Calculated properties

r2SCAN gives an extra Ir atom in amorphous Al2SiO5 (charge 0, mean over cells' lowest sites) (remark: this method missed its lab check; a learned potential made the glass) a distance from Ir to its nearest neighbor of 2.01 Å.